TaNi3Pt4 (space group I4/mmm) / DFT (r2SCAN) / electrons per atom (filled shells, Ta 5d) 3.8 / band centre from the Fermi level (filled shells, Ta 5d) -4.03 eV / electrons per atom (filled shells, Ni 3d) 8.8 / band centre from the Fermi level (filled shells, Ni 3d) -1.81 eV / electrons per atom (filled shells, Pt 5d) 8.9 / band centre from the Fermi level (filled shells, Pt 5d) -4.04 eV